Computed values

Task: estimate the transition-state theory on r2SCAN+rVV10 (no better than guessing on published processes) result for the initial uptake of MoCl5 with no inhibitor on bare WC(0001), ending in W versus amorphous SiO2 with 4.1 OH per nm² (precursor at 10 Pa) (remark: this method missed its lab check on sticking probabilities; first steps on ideal surfaces, not a film's selectivity; one patch of a glass that a learned potential made; the slab has a lower form; this approach missed its lab check on selectivity; uptake on SiO2 may be too low; uptake on WC(0001) may be too high).
Answer: log10 of the uptake rate on WC(0001) over that on SiO2 (250 °C) 1, log10 of the uptake rate on WC(0001) over that on SiO2 (400 °C) 1.8 and log10 of the uptake rate on WC(0001) over that on SiO2 (550 °C) 2.2